When Ta on the Hf site in monoclinic HfO2 (charge +1, atom: Hf with 7 O at 2.04 to 2.22 Å, 3.9 Å from the defect) is calculated with HSE06 ΔSCF on r²SCAN geometries (remark: such values missed their lab check, which had only other elements; the frozen core may make Hf's shifts 10 to 20% too large), the Hf 4f BE shift vs. pristine crystal is 0.28 eV. When a Hf atom (bonded to 5 O at 1.94 to 2.19 Å and 1 F at 2.33 Å; bonded to the added F; 1.4 Å into the amorphous HfO2 from the interface) at an O vacancy with added F (charge +1; 0.1 Å into the amorphous HfO2 from the interface) in a stack of amorphous SiO2 with an amorphous HfO2 overlayer is calculated with HSE06 ΔSCF (remark: atoms' shifts narrowly missed their lab check; one small model of the interface; the frozen core made Hf's shifts 21% too large in test molecules), the Hf 4f core-electron binding energy shift (ΔCEBE), zeroed at the interior average of the amorphous HfO2 film without the defect is 0.34 eV.